diamond cubic Si in Fd-3m, Au on Si's site next to B on Si's site, charge 0, spin 1, about C1 symmetry, nucleus: Si with 4 Si at 2.35 to 2.39 Å, 3.6 Å from the atom with the most spin by DD-PBE0 on HSE06 geometries (remark: the ground state is unsure; the isotropic part lacks core polarization) => ²⁹Si a_iso -17.5 MHz, A_dip(²⁹Si) (A∥ = A_iso + 2A_dip) -3.13 MHz